{"formula": "MoRu2", "sg": "C2/m", "xc": "r2SCAN meta-GGA", "total magnetic moment per atom [Bohr magnetons per atom]": 0.00}
{"formula": "Ni2Ge3O8", "sg": "C2/m", "xc": "r2SCAN+U", "total magnetic moment per atom [Bohr magnetons per atom]": 0.00}
{"formula": "Co7Ni", "sg": "Fm-3m", "xc": "r2SCAN meta-GGA", "total magnetic moment per atom [Bohr magnetons per atom]": 1.72}
{"formula": "Nd2GaTe", "sg": "R-3m", "xc": "r2SCAN meta-GGA", "remark": "4f moments left out", "total magnetic moment per atom [Bohr magnetons per atom]": 0.00}
{"formula": "Y2PdGe", "sg": "Fm-3m", "xc": "r2SCAN+rVV10", "total magnetic moment per atom [Bohr magnetons per atom]": 0.00}
{"formula": "Th4Ni2InGe4", "sg": "C2/m", "xc": "r2SCAN meta-GGA", "total magnetic moment per atom [Bohr magnetons per atom]": 0.00}
{"formula": "WRu2Be", "sg": "Fm-3m", "xc": "r2SCAN meta-GGA", "total magnetic moment per atom [Bohr magnetons per atom]": 0.00}
{"formula": "NaCu3Sb2", "sg": "C2/m", "xc": "r2SCAN meta-GGA", "total magnetic moment per atom [Bohr magnetons per atom]": 0.00}
{"formula": "Pt5HgP", "sg": "P4/mmm", "xc": "r2SCAN meta-GGA", "total magnetic moment per atom [Bohr magnetons per atom]": 0.00}
{"formula": "BaCuAs2O7", "sg": "P2_1/c", "xc": "r2SCAN meta-GGA", "total magnetic moment per atom [Bohr magnetons per atom]": 0.00}
{"formula": "ScZn2Ge2", "sg": "Cmcm", "xc": "r2SCAN meta-GGA", "total magnetic moment per atom [Bohr magnetons per atom]": 0.00}
{"formula": "A15 Zr3Au", "xc": "r2SCAN meta-GGA", "total magnetic moment per atom [Bohr magnetons per atom]": 0.00}